DFT results

1. SbS2F6 [C2, no. 5]: r²SCAN+rVV10 ΔE_f -1.90 eV per atom
2. Al2Te2S [P61, no. 169]: r²SCAN+rVV10 ΔE_f -0.72 eV per atom